DFT results

* Ga2O5Se [P-1, no. 2]: r2SCAN+rVV10 formation energy from the elements -1.62 eV per atom
* CuLaSiTe4 [Cc, no. 9]: HSE06+D3 formation energy from the elements -0.72 eV per atom
* Bi2AlNd [I4/mcm, no. 140]: r2SCAN+rVV10 formation energy from the elements -0.52 eV per atom
* In3Y2N5 [R3m, no. 160]: r²SCAN formation energy from the elements -0.78 eV per atom
* ScCu2NaF8 [C2/m, no. 12]: r2SCAN+U formation energy from the elements -2.87 eV per atom
* GaBa3As3 [Pnma, no. 62]: HSEsol formation energy from the elements -1.19 eV per atom
* InRbGeCl6 [P2_1/c, no. 14]: r²SCAN formation energy from the elements -1.44 eV per atom
* CaGd4Y11Ru4I20 [P1]: r²SCAN formation energy from the elements -1.26 eV per atom
* Cu2AgPO4 [P-42c, no. 112]: r2SCAN+rVV10 formation energy from the elements -1.21 eV per atom
* Al3P3N8 [P-1, no. 2], spin polarisation off: HSE formation energy from the elements -0.95 eV per atom
* CaCdO2 [P4/mmm]: r²SCAN formation energy from the elements -2.26 eV per atom
* Ca4TiSi4O14·5H2O [P1]: r2SCAN+rVV10 formation energy from the elements -2.39 eV per atom
* Ta3AlN6 [Ibca, no. 73]: r²SCAN formation energy from the elements -1.22 eV per atom
* Ga2AgPd [P4/nmm, no. 129]: r²SCAN formation energy from the elements -0.31 eV per atom
* Fe2LiO3 [Pnna, no. 52]: r2SCAN+U formation energy from the elements -1.74 eV per atom
* Bi2O3 (bismuth oxide) [P6_3, no. 173]: r²SCAN formation energy from the elements -1.21 eV per atom [experiment: Bi2O3 (monoclinic, P21/c): formation enthalpy = -574 kJ/mol, or -1.19 eV/atom (298 K)]